Computed values

r2SCAN gives Al substituting for Ru at the Σ5 (310)[001] symmetric tilt grain boundary in RuAl with the CsCl structure (most stable site, one antisite atom per 0.84 nm²) a shortest Al-Ru interatomic distance around the antisite of 2.43 Å, a nearest-neighbour Al-Al distance of the antisite atom of 2.49 Å and a volume of the Voronoi cell centred on the Al antisite atom of 15.7 Å³.